{"compound": "amorphous In-Zn oxide (In:Zn = 2:1)", "system": "Zn atom (bonded to 4 O; to 5 O without the defect; 2.64 Å from the defect) at an O vacancy (charge 0; the missing O was bonded to 3 In and 1 Zn; nearest metals In at 1.2 Å, In at 2.2 Å, In at 2.4 Å, Zn at 2.6 Å and In at 3.6 Å)", "method": "LAK on r²SCAN geometries", "remark": "such values missed their lab check; a learned potential made the glass; it may ionize in a larger cell", "zinc-67 quadrupolar coupling C_Q [MHz]": 28.4}